MgSc₂O₄ (space group Imma, No. 74) / HSE06 / theoretical bandgap energy 6.07 eV
ordered Sc₀.₅In₀.₅N (space group R-3m, No. 166) / r2SCAN / CBM effective mass 0.73 mₑ
ordered AlTa₀.₅Nb₀.₅O₄ (space group Imm2, No. 44) / MACE-MPA-0 (machine-learned potential) / incompressibility 200 GPa
TiIrRhPb (space group I-4m2, No. 119) / r2SCAN / lowest q = 0 optical phonon frequency ν_opt (minus sign if imaginary) 112.6 1/cm